- a-HfO$_{2}$ between two TiN(001) contacts (5.2 extra O/nm²), Hf atom (bonded to 6 O at 1.99 to 2.24 Å and 1 Cl at 2.90 Å; bonded to the added Cl; 3.0 Å into the amorphous HfO2 from the electrode's outer plane) at Cl on N's site (in the electrode's outer plane) in a stack: PBEsol ΔSCF on r2SCAN geometries (remark: atoms' shifts narrowly missed their lab check; one small model of the interface; the stack has a lower, rebuilt form; includes a wider rearrangement of the stack; atoms move off their sites; the oxide's binding energies are probably too high) difference of the Hf 4f binding energy from that of gaseous HfF4 (the solid's counted from the Fermi level, and the gas's from the vacuum level) -8.49 eV
- monoclinic HfO2(010) between W(110) electrodes, Hf atom (bonded to 5 O at 2.03 to 2.33 Å and 2 W at 3.04 to 3.18 Å; 2.6 Å into the monoclinic HfO2(010) from the electrode's outer plane) in a stack: LAK ΔSCF on r2SCAN geometries (remark: atoms' shifts narrowly missed their lab check; one small model of the interface; a final state screened by an electron from the metal, up to 1 eV under the poorly screened one; the oxide's binding energies are probably too high) difference of the Hf 4f binding energy from that of gaseous HfF4 (the solid's counted from the Fermi level, and the gas's from the vacuum level) -9.32 eV